{"compound": "tin–platinum neutral-atom pair in isolation", "system": "head-on approach along the lowest potential curve found, at the stated c.m. energy", "method": "scalar-relativistic LDA", "remark": "not checked against measurements; lacks spin-orbit coupling, which matters here", "r_min(E = 1 eV) [Å]": 1.822, "r_min(E = 3 eV) [Å]": 1.775, "r_min(E = 10 eV) [Å]": 1.665, "r_min(E = 30 eV) [Å]": 1.496, "r_min(E = 100 eV) [Å]": 1.251, "r_min(E = 300 eV) [Å]": 1.005}
{"compound": "pristine Ru(0001)", "system": "reaction Hf(NMe2)4 → C8H23HfN4* + H* (by C-H scission; Hf(NMe2)4 = tetrakis(dimethylamido)hafnium) at a full inhibitor layer of hexafluoroacetylacetone (enol) (bound by Hhfac → C5HO2F6* + ½ H2; 2.5 per nm²), less one molecule per cell,, 1.57 nm² slab cell, gas phase at 10 Pa", "method": "transition-state theory on rev-vdW-DF2//r²SCAN+rVV10", "remark": "not checked against measurements; with estimated vibrations", "Arrhenius activation energy of the reaction from the adsorbed state at 250 °C [eV]": 0.17, "log10 k_fwd (k_fwd in s⁻¹, adsorbed reactant) at 250 °C": 11.4, "lg(k_rev/s⁻¹), T = 250 °C": 8.1, "log10 of the reaction probability at 250 °C": 0.0}